α-cristobalite SiO$_2$(101) surface with 4.9 single silanol groups per nm², C atom (in a molecule with no bond to the surface; bonded to H, 2 C and Ir; C-C 1.43 to 1.52 Å, C-Ir 2.12 Å; one of 4 alike) of intact adsorbed (1,5-cyclooctadiene)(ethylcyclopentadienyl)iridium, surface coverage 0.61 nm⁻² by PBEsol ΔSCF on r2SCAN+rVV10 geometries (remark: its lab check passed, but had no case like this) -> C 1s binding energy (referenced to the vacuum level of the adsorbate-free surface, calibrated to one measured line) 289.60 eV
a-HfO$_2$ (6.7 OH/nm²), C atom (in C4H10AlO; bonded to 3 H and Al) of the adsorbed product of the step O-H* + AlMe2(OiPr) → O-AlMe(OiPr)* + CH4, surface coverage 0.84 nm⁻² by PBEsol ΔSCF on r2SCAN+rVV10 geometries (remark: its lab check passed, but had no case like this; one small patch, and a learned potential made the glass; the product may have lower forms) -> C 1s binding energy (referenced to the vacuum level of the adsorbate-free surface, calibrated to one measured line) 288.24 eV
a-Al$_2$O$_3$ (7.2 OH/nm²), C atom (in C12H31MoN4; bonded to 3 H and N; C-N 1.46 Å; one of 3 alike) of reacted Mo(NtBu)2(NMe2)2 (turned into C12H31MoN4 (with H from the slab, on O)), surface coverage 0.45 nm⁻² by HSE06 ΔSCF on r2SCAN+rVV10 geometries (remark: its lab check passed, but had no case like this; one small patch, and a learned potential made the glass; the surface is metastable, as it has a lower form; other products may be lower) -> C 1s binding energy (referenced to the vacuum level of the adsorbate-free surface, calibrated to one measured line) 290.63 eV
hydroxylated anatase TiO2(001), with 4.7 terminal OH per nm², C atom (in C6H18N3Zr; bonded to 3 H and N; one of 6 alike) of the adsorbed product of the step O-H* + Zr(NMe2)4 → O-Zr(NMe2)3* + HNMe2, coverage 0.78 per nm² by HSE06 ΔSCF on r2SCAN+rVV10 geometries (remark: its lab check passed, but had no case like this; the real surface's full reconstruction is left out; the product may have lower forms) -> C 1s binding energy (referenced to the vacuum level of the adsorbate-free surface, calibrated to one measured line) 290.83 eV